HSE gives CdPbAsP in I2_12_12_1, No. 24 ((1,1) superlattice) a calculated E_gap of 0.00 eV.
vdW-DF-C09 predicts that Mo2W2Ir2PtAg in Pmm2, No. 25 ((1,1) superlattice) has a calculated E_gap of 0.00 eV.
DFT-LDA gives Sc2Os3Co in R-3m a N(E) within ~0.4 eV of EF of 1.020 states/eV per atom and a largest atomic spin magnetic moment of 0.023 Bohr magnetons.
HSE predicts that UCo2Ni2Sn in Imm2, No. 44 ((1,1) superlattice) has a calculated E_gap of 0.00 eV.
mBJ gives NbSe2H in R3m a reciprocal of the direction-averaged inverse hole effective mass of 1.009 m_0.
PBEsol+DMFT gives ordered ScFeSi0.75Ge0.25 in Pm, No. 6 a max. long-lived d moment (PM state) of 0.539 Bohr magnetons, a highest instantaneous on-site magnetic moment of the d electrons of 1.797 Bohr magnetons and an effective mass enhancement of 1.385.
vdW-DF-C09 gives PbZnSbF in P4/nmm, No. 129 a mean atomic volume of 21.1 Å3/atom.
In the lab, PbS (Fm-3m) shows a formation enthalpy of -99 kJ/mol, or -0.513 eV/atom (298 K). SevenNet-0 (machine-learned potential) gives galena (PbS) in Fm-3m a heat of formation of -0.54 eV per atom.